Formula, Space group, Theory, Result
Ba3CrSb2O9, P-3m1, r2SCAN+U, saturation magnetisation μ_0M_s 0.20 T; degree of spin polarisation at the Fermi energy 28 %
Ba4Bi3ZnO12, "Im-3m, #229", r2SCAN, magnitude of e²qQ/h at the Bi site 249 MHz; Bi NQR frequency ν_NQR (highest line) 41.4 MHz; zz component of the Zn electric-field-gradient tensor in its principal axis system 0.00 ×10²¹ V/m²
Ba4SbAsO, "Cmcm, #63", r2SCAN+rVV10, elastic tensor component C11 76.3 GPa; elastic tensor component C12 24.9 GPa; elastic tensor component C13 27.0 GPa; elastic tensor component C22 65.1 GPa; elastic tensor component C23 22.0 GPa; elastic tensor component C33 76.0 GPa
KEuBr3, "Cmcm, #63", r2SCAN+rVV10 shifted to the HSE06 gap, direct absorption edge (α = 1 μm⁻¹) 3.27 eV; computed E_onset − E_g 0.05 eV; direct absorption edge (α = 10 μm⁻¹) 4.21 eV; direct absorption coefficient at 589 nm 0.00 per μm; ideal solar conversion efficiency of a 0.5 micron thick PV cell without phonon-assisted absorption 2.4 %
rock-salt VN, Fm-3m, r2SCAN, average Bader charge of V 1.70 e; average Bader charge of N -1.70 e
SrCa2Pd, "Cmcm, #63", r2SCAN, ε_2^inter(3 eV) 3.6; ε_2^inter(5 eV) 2.7
Zr4Co3Si, "Pm, #6", r2SCAN, zz component of the Si electric-field-gradient tensor in its principal axis system 2.59 ×10²¹ V/m²; asymmetry parameter of the electric field gradient at Si 0.35
Cs2NpTe3, Cmcm, r2SCAN+rVV10, net spin moment 0.00 μB/atom
C12H16NiS8, "P1, #1", r2SCAN+rVV10, mean Ni Bader volume 14.8 Å3; mean C Bader volume 9.2 Å3; mean H Bader volume 6.4 Å3; mean S Bader volume 24.9 Å3
CsCl-type ZrPd, -, r2SCAN, ε_2^inter(3 eV) 4.8; ε_2^inter(5 eV) 12
Ho6FeBi2, P-62m, r2SCAN+rVV10, ε_2^inter(0.5 eV) 42; ε_2^inter(0.75 eV) 35; ε_2^inter(1 eV) 30; ε_2^inter(1.25 eV) 25; ε_2^inter(1.5 eV) 18; ε_2^inter(2 eV) 13
Hf2Rh2Sn, "P4/mbm, #127", r2SCAN, mean Hf Bader volume 13.5 Å3; mean Rh Bader volume 20.8 Å3; mean Sn Bader volume 23.2 Å3
Ba2VN3, "Cmce, #64", r2SCAN + spin-orbit coupling, SOC-corrected r2SCAN band gap 1.78 eV
BaMgAu4In2, "R-3m, #166", r2SCAN, ε_2^inter(0.5 eV) 53; ε_2^inter(0.75 eV) 33; ε_2^inter(1 eV) 32; ε_2^inter(1.25 eV) 28; ε_2^inter(1.5 eV) 22; ε_2^inter(2 eV) 22
Ag2HF3, P-1, r2SCAN shifted to the HSE06 gap, refractive index extrapolated to infinite wavelength 1.73; optical dielectric constant 3.00; refractive index n (λ = 589 nm) 1.77; double refraction at long wavelengths 0.089; birefringence Δn at 589 nm 0.104; direct absorption edge (α = 1 μm⁻¹) 3.20 eV
NiAuSn2, Pmmn, r2SCAN, average Bader charge of Ni -0.36 e; average Bader charge of Au -0.71 e; average Bader charge of Sn 0.53 e
RbKAgF6, Cm, HSE06, size of the largest magnetic moment inside any silver atomic sphere 0.38 μB; size of the largest magnetic moment inside any fluorine atomic sphere 0.24 μB
RbBa2CrBr8, "P2/m, #10", r2SCAN+U+rVV10, electron effective mass along c 33 m_0
Cr3Se8, "R-3, #148", HSE06, computed minimum direct band gap 1.13 eV
LaY3Al8, "P3m1, #156", r2SCAN, ε_2^inter(0.5 eV) 79; ε_2^inter(0.75 eV) 46; ε_2^inter(1 eV) 35; ε_2^inter(1.25 eV) 28; ε_2^inter(1.5 eV) 25; ε_2^inter(2 eV) 28
BiCuSe2, "Pnma, #62", r2SCAN+rVV10, conduction-band density-of-states effective mass 1.3 m_0; 300 K effective density of conduction-band states N_C 3.8e+19 per cm³; splitting between the lowest and second-lowest conduction bands 0.00 eV; hole effective mass m_p* 1.8 m_0; valence band DOS mass 2.8 m_0; 300 K effective density of valence-band states N_V 1.2e+20 per cm³
Y2Fe3Co, "R-3m, #166", r2SCAN, atomic volume 16.4 Å³ per atom
Y6PtAs2Te3, C2/m, r2SCAN+rVV10, average Bader charge of Y 1.75 e; average Bader charge of Pt -2.38 e; average Bader charge of As -1.94 e; average Bader charge of Te -1.42 e
Li2TaSbO6, "R3, #146", r2SCAN, zz component of the Ta electric-field-gradient tensor in its principal axis system -2.35 ×10²¹ V/m²; asymmetry parameter of the electric field gradient at Ta 0.00; magnitude of e²qQ/h at the Ta site 180 MHz; Ta NQR frequency ν_NQR (highest line) 38.6 MHz; zz component of the Sb electric-field-gradient tensor in its principal axis system -0.096 ×10²¹ V/m²; asymmetry parameter of the electric field gradient at Sb 0.00